First-principles data

| Compound | Symmetry | Method | Result |
|---|---|---|---|
| Ge$_{2}$LaPdZn | I$\bar{4}$m2 | DFT-r2SCAN | electrons per atom (filled shells, La 5d) 2.2; band centre from the Fermi level (filled shells, La 5d) -2.65 eV; electrons per atom (filled shells, La 4f) 0.2; band centre from the Fermi level (filled shells, La 4f) -1.92 eV; electrons per atom (filled shells, Pd 4d) 9.3; band centre from the Fermi level (filled shells, Pd 4d) -3.43 eV |
| Al$_{3}$C$_{3}$V$_{4}$W$_{2}$ | C2/c | DFT-r2SCAN | volume 12.3 Å³ per atom |
| Heusler Co$_{2}$SnZr | Fm$\bar{3}$m | DFT-r2SCAN | interband ε2 (0.5 eV) 8.3; interband ε2 (0.75 eV) 7.1; interband ε2 (1 eV) 9.0; interband ε2 (1.25 eV) 9.0; interband ε2 (1.5 eV) 8.2; interband ε2 (2 eV) 22 |
| Ac$_{2}$O$_{6}$S | C2/c | DFT-r2SCAN | nearest neighbours (S–O) 1.48 Å; nearest neighbours (Ac–O) 2.48 Å |
| SrAgIn2 | R-3m | DFT-r2SCAN | electrons per atom (filled shells, Ag 4d) 9.8; band centre from the Fermi level (filled shells, Ag 4d) -5.00 eV; electrons per atom (filled shells, In 5s) 1.4; band centre from the Fermi level (filled shells, In 5s) -5.14 eV; electrons per atom (filled shells, In 5p) 2.5; band centre from the Fermi level (filled shells, In 5p) -1.97 eV |
| D023 Al$_{3}$Hf | I4/mmm | DFT-r2SCAN | unscreened plasma energy of free electrons 4.67 eV; least unscreened plasma energy over polarisations 3.67 eV; lowest plasmon 16.71 eV; sunlight absorbed by an opaque piece 41 %; daylight through a 10 nm film 15 %; width of hyperbolic range 0.00 eV |
| Np$_{3}$O$_{12}$Rb$_{2}$Zn | C2/m | r2SCAN+U | nearest neighbours (Np–O) 1.86 Å; nearest neighbours (Zn–O) 2.04 Å; nearest neighbours (Rb–O) 3.21 Å |
| Tl3Y2NpTe6 | C2/m | r2SCAN+rVV10 shifted to the HSE06 gap | calculated onset above band gap 1.00 eV; onset of direct absorption at 10 per μm 2.28 eV; direct absorption at 589 nm 3.4 per μm; efficiency of an ideal solar cell 0.5 μm thick by direct absorption 9.6 % |